formula & space group & theory & result \\
\hline
SrAgGe & P$\bar{6}$m2 & r²SCAN & mean Bader basin volume (Sr) 19.2 Å³; mean Bader basin volume (Ag) 26.4 Å³; mean Bader basin volume (Ge) 29.0 Å³ \\
Rb$_2$WAs$_2$O$_9$ & P$\bar{1}$ & r²SCAN & mean Bader basin volume (Rb) 27.1 Å³; mean Bader basin volume (W) 9.1 Å³; mean Bader basin volume (As) 7.8 Å³; mean Bader basin volume (O) 16.9 Å³ \\
V$_6$(P$_3$O$_{10}$)(P$_2$O$_7$)$_2$ & P2$_1$/m & r2SCAN+U & mean Bader basin volume (V) 10.3 Å³; mean Bader basin volume (P) 2.7 Å³; mean Bader basin volume (O) 14.2 Å³ \\
C$_{18}$H$_{14}$N$_2$O & C2/c & r2SCAN+rVV10 & mean Bader basin volume (C) 10.6 Å³; mean Bader basin volume (H) 6.3 Å³; mean Bader basin volume (O) 14.6 Å³; mean Bader basin volume (N) 16.1 Å³ \\
Zr$_2$Ni$_2$Cu$_2$GaAl & P$\bar{4}$m2 & r²SCAN & mean Bader basin volume (Zr) 13.2 Å³; mean Bader basin volume (Ni) 16.4 Å³; mean Bader basin volume (Cu) 15.2 Å³; mean Bader basin volume (Ga) 15.4 Å³; mean Bader basin volume (Al) 10.1 Å³ \\
NiScTeO$_6$ & P4$_2$nm & r2SCAN+U & mean Bader basin volume (Ni) 7.8 Å³; mean Bader basin volume (Sc) 8.2 Å³; mean Bader basin volume (Te) 8.6 Å³; mean Bader basin volume (O) 12.5 Å³ \\
Y$_3$PoI$_7$ & P3m1 & r2SCAN+rVV10 & mean Bader basin volume (Y) 16.2 Å³; mean Bader basin volume (Po) 51.1 Å³; mean Bader basin volume (I) 49.9 Å³ \\
Li$_2$Mg$_2$MnFe(PO$_4$)$_4$ & P1 & r2SCAN+U & mean Bader basin volume (Li) 3.2 Å³; mean Bader basin volume (Mg) 4.7 Å³; mean Bader basin volume (Mn) 8.5 Å³; mean Bader basin volume (Fe) 8.1 Å³; mean Bader basin volume (P) 2.7 Å³; mean Bader basin volume (O) 14.8 Å³ \\
C$_7$H$_{19}$Cl$_2$IrOP$_2$ & Pc & r2SCAN+rVV10 & mean Bader basin volume (Ir) 17.0 Å³; mean Bader basin volume (H) 7.0 Å³; mean Bader basin volume (C) 12.2 Å³; mean Bader basin volume (P) 9.3 Å³; mean Bader basin volume (O) 20.6 Å³; mean Bader basin volume (Cl) 31.5 Å³ \\
Cs$_3$Ba$_2$PaS$_6$ & C2/m & r2SCAN+rVV10 & mean Bader basin volume (Cs) 39.2 Å³; mean Bader basin volume (Ba) 27.9 Å³; mean Bader basin volume (Pa) 19.1 Å³; mean Bader basin volume (S) 35.4 Å³ \\
Ra$_2$CuAmO$_6$ & I4/mmm & r2SCAN+U & mean Bader basin volume (Ra) 25.2 Å³; mean Bader basin volume (Cu) 9.7 Å³; mean Bader basin volume (Am) 13.3 Å³; mean Bader basin volume (O) 13.2 Å³ \\
1T-silicon ditelluride & - & r2SCAN+rVV10 & mean Bader basin volume (Si) 13.9 Å³; mean Bader basin volume (Te) 34.9 Å³ \\
La$_3$Ga$_4$Ge$_4$ & Immm & r²SCAN & mean Bader basin volume (La) 24.1 Å³; mean Bader basin volume (Ga) 20.2 Å³; mean Bader basin volume (Ge) 24.0 Å³ \\
NiRh$_5$Ga$_4$ & P4/mmm & r²SCAN & mean Bader basin volume (Ni) 10.4 Å³; mean Bader basin volume (Rh) 16.0 Å³; mean Bader basin volume (Ga) 10.7 Å³ \\
PdPtAg$_2$ & P6$_3$/mmc & r²SCAN & mean Bader basin volume (Pd) 16.1 Å³; mean Bader basin volume (Pt) 17.6 Å³; mean Bader basin volume (Ag) 15.1 Å³ \\
Ca$_2$Zn$_2$Ga & C2/c & r²SCAN & mean Bader basin volume (Ca) 15.4 Å³; mean Bader basin volume (Zn) 25.5 Å³; mean Bader basin volume (Ga) 29.5 Å³ \\
calcium chromate(V) (Ca$_3$Cr$_2$O$_8$) & C2 & r2SCAN+U & mean Bader basin volume (Ca) 11.9 Å³; mean Bader basin volume (Cr) 7.3 Å³; mean Bader basin volume (O) 14.0 Å³ \\
ZnPdGaO$_4$ & C2/m & r²SCAN & mean Bader basin volume (Zn) 11.1 Å³; mean Bader basin volume (Pd) 12.0 Å³; mean Bader basin volume (Ga) 7.0 Å³; mean Bader basin volume (O) 11.7 Å³ \\
Ba3Pt2Ga2 & Immm & r²SCAN & mean Bader basin volume (Ba) 29.2 Å³; mean Bader basin volume (Pt) 35.9 Å³; mean Bader basin volume (Ga) 23.3 Å³ \\
BaRhSb & P2$_1$3 & r2SCAN+rVV10 & mean Bader basin volume (Ba) 28.6 Å³; mean Bader basin volume (Rh) 26.5 Å³; mean Bader basin volume (Sb) 31.1 Å³ \\
AuGe$_4$Te$_5$ & I4/mmm & r2SCAN+rVV10 & mean Bader basin volume (Au) 23.5 Å³; mean Bader basin volume (Ge) 19.6 Å³; mean Bader basin volume (Te) 30.3 Å³ \\
Mg$_5$PtAu$_6$ & Immm & r²SCAN & mean Bader basin volume (Mg) 5.5 Å³; mean Bader basin volume (Pt) 21.5 Å³; mean Bader basin volume (Au) 25.9 Å³ \\
Ni2Rh9Cu & P4/mmm & r²SCAN & mean Bader basin volume (Ni) 10.3 Å³; mean Bader basin volume (Rh) 14.2 Å³; mean Bader basin volume (Cu) 10.4 Å³ \\
Na$_2$TlNiO$_4$ & P2/m & r2SCAN+U & mean Bader basin volume (Na) 7.9 Å³; mean Bader basin volume (Tl) 15.4 Å³; mean Bader basin volume (Ni) 8.4 Å³; mean Bader basin volume (O) 13.6 Å³ \\
AlLaBaTe₄ & P2₁/m & r2SCAN+rVV10 & mean Bader basin volume (Ba) 29.3 Å³; mean Bader basin volume (La) 24.2 Å³; mean Bader basin volume (Al) 7.5 Å³; mean Bader basin volume (Te) 46.8 Å³ \\
Ce$_2$Ir$_3$Si$_5$ & Ibam & r²SCAN & mean Bader basin volume (Ce) 18.6 Å³; mean Bader basin volume (Ir) 22.7 Å³; mean Bader basin volume (Si) 13.0 Å³ \\
Y$_3$CuGa$_{12}$ & P4/mmm & r²SCAN & mean Bader basin volume (Y) 15.4 Å³; mean Bader basin volume (Cu) 14.0 Å³; mean Bader basin volume (Ga) 19.4 Å³ \\
CrPSe$_3$S & C2/m & r2SCAN+rVV10 & mean Bader basin volume (Cr) 10.6 Å³; mean Bader basin volume (P) 13.6 Å³; mean Bader basin volume (Se) 28.4 Å³; mean Bader basin volume (S) 25.2 Å³ \\
Ag$_6$GaSn & P4/mmm & r²SCAN & mean Bader basin volume (Ag) 17.8 Å³; mean Bader basin volume (Ga) 15.9 Å³; mean Bader basin volume (Sn) 20.4 Å³ \\
UO(P$_2$O$_7$) & C2/m & r2SCAN+rVV10 & mean Bader basin volume (U) 14.7 Å³; mean Bader basin volume (P) 2.9 Å³; mean Bader basin volume (O) 16.3 Å³ \\
POF & Pna2$_1$ & r2SCAN+rVV10 & mean Bader basin volume (P) 14.9 Å³; mean Bader basin volume (O) 15.6 Å³; mean Bader basin volume (F) 15.8 Å³ \\
Nb$_2$NiS$_4$ & Pnnm & r²SCAN & mean Bader basin volume (Ni) 10.1 Å³; mean Bader basin volume (Nb) 13.2 Å³; mean Bader basin volume (S) 20.0 Å³ \\